First-principles data

CrCdInF₆ [P312] by MS-PBEl → directionally averaged hole effective mass (harmonic mean) 2.233 mₑ, largest single-site spin moment (m_max) 2.867 μB
CrMn₂Ru [Fm3̄m] by r2SCAN+rVV10 (remark: doubtful) → average DOS within approximately ±0.2 eV of the Fermi level 0.933 states/eV per atom, average Fermi velocity 2.404 10⁵ m/s, spin polarization near the Fermi level 62.48 %, largest single-site spin moment (m_max) 3.663 μB
PbAg₂Se₂ [P3̄m1] by r2SCAN meta-GGA (remark: without LO-TO splitting) → highest phonon wavenumber at q = 0 (without LO–TO splitting) 162 cm⁻¹
ordered In₀.₄Ga₀.₂Al₀.₄P [I4̄m2] by SevenNet-l3i5 (machine-learned potential) → heat of formation -0.42 eV/atom
Pd₂CuSn [I4/mmm] by TM → average DOS within approximately ±0.2 eV of the Fermi level 0.412 states/eV per atom, average Fermi velocity 7.232 10⁵ m/s
InAl3N2As2 [P3m1], at 20 GPa by HISS → calculated bandgap energy 0.00 eV
ordered Ga₀.₈Al₀.₂P₀.₈As₀.₂ [Imm2], +1.6% biaxial strain in the (010) plane by GGA-PBEsol → minimum optical phonon frequency ω_min at the Γ point (imaginary modes negative) 67.15 cm⁻¹
Sr₂Cu₂TiSe₅ [C2/m] by GGA-PBEsol (remark: without LO-TO splitting) → highest phonon wavenumber at q = 0 (without LO–TO splitting) 229 cm⁻¹
Si₂CGe [Fmm2], -0.8% uniaxial strain along [001] by GGA-PBEsol → minimum optical phonon frequency ω_min at the Γ point (imaginary modes negative) 148.3 cm⁻¹
Ti₅Cu [Cmmm] by HSE06 hybrid DFT → V/N 16.4 Å3/atom
K₂NaInI₄ [P2/m] by r2SCAN meta-GGA (remark: without LO-TO splitting) → highest phonon wavenumber at q = 0 (without LO–TO splitting) 131 cm⁻¹
TiAs2O6ClF [P3] by BEEF-vdW → max. Γ phonon freq. (computed cell) 888.1 cm⁻¹
CoAlGe [P4/nmm], +1% biaxial strain in the (110) plane by GGA-PBEsol → total magnetic moment per atom 0.12 μ_B/atom
In₆P₄SbAs [Cm], -3% biaxial strain in the (010) plane by r2SCAN0 → calculated bandgap energy 1.49 eV
La₂Se₃ [P2₁/m] by vdW-DF3-opt1 → calculated bandgap energy 1.45 eV; vs experimental value: La2Se3 (I-43d): band gap 2.3 eV
ordered CdSnP₁.₅Sb₀.₅ [C2], +4.5% biaxial strain in the (010) plane by r2SCAN meta-GGA → V/N 28.6 Å3/atom
MoP₂ [C2/m] by AM05 → average DOS within approximately ±0.2 eV of the Fermi level 0.216 states/eV per atom
Ti₃TaMoAl [I4/mmm] by HSE06 hybrid DFT → heat of formation -0.12 eV/atom
ZnTiO₃ [Cmc2₁], +1.5% uniaxial strain along [010] by r2SCAN meta-GGA → a-axis length 3.014 Å, unit-cell parameter b 13.91 Å, length of lattice vector c 5.066 Å, density 5.042 g/cc, mean nearest-neighbor separation 1.894 Å, shortest bond length from O to its first coordination sphere 1.849 Å; vs experimental value: unstrained ZnTiO3 (R-3): density 5.12 g/cm³ (298 K)
Sc₂InGa₃N₆ [Pm] by SevenNet-l3i5 (machine-learned potential) → bulk modulus 191 GPa
ordered Zn₀.₅Cd₀.₅Se [Cm], at 1 GPa by GGA-PBEsol (remark: without LO-TO splitting) → highest phonon wavenumber at q = 0 (without LO–TO splitting) 221 cm⁻¹
La₃RhAl₃Ge₂ [P6̄2m] by HISS+SOC → calculated bandgap energy 0.00 eV
AlBN2 [P3m1], +1% biaxial strain in the (0001) plane, other dimensions held by GGA-PBEsol → calculated bandgap energy 4.13 eV
ScCuSnS₃ [P2₁/m] by HSEsol → calculated lowest direct bandgap 1.996 eV
trigonal Se by rev-vdW-DF2 (remark: without LO-TO splitting) → highest phonon wavenumber at q = 0 (without LO–TO splitting) 203 cm⁻¹; vs experimental value: highest zone-centre phonon 29.5 meV, or 238 cm⁻¹ (trigonal, A1 mode, Raman)
Ta₅Cr [P3̄m1] by GGA-PBEsol → C33 290.8 GPa, C44 72.21 GPa, Poisson's ratio (Voigt–Reuss–Hill average) 0.361, longitudinal wave speed c_L in a polycrystal 4.314 km/s, transverse wave speed c_T in a polycrystalline solid 2.012 km/s, Debye temperature from elastic constants 264.3 K
MoRu₂Ni₂ [I4mm], +4.5% shear strain between [001] and [110] by r2SCAN meta-GGA → mean nearest-neighbor separation 2.528 Å, shortest bond length from Ru to its first coordination sphere 2.506 Å, distance from ruthenium to the furthest atom in its first coordination sphere 2.813 Å
Zr₂TiNi [P4mm] by MACE-MPA-0 (machine-learned potential) → V/N 18.2 Å3/atom
ordered Hf₀.₅Zr₀.₂₅Ti₀.₂₅N [Pmmm] by MACE-MPA-0 (machine-learned potential) (remark: without LO-TO splitting) → highest phonon wavenumber at q = 0 (without LO–TO splitting) 498 cm⁻¹
TiAg₂Zn [I4/mmm] by revTPSS → V/N 15.7 Å3/atom
ordered Mg₀.₄Cd₀.₆S₀.₂Se₀.₈ [R3m], -0.75% biaxial strain in the (0001) plane by HSE06 hybrid DFT → calculated bandgap energy 2.02 eV
WC-type MoC, +1% biaxial strain in the (0001) plane by AM05 → V/N 10.3 Å3/atom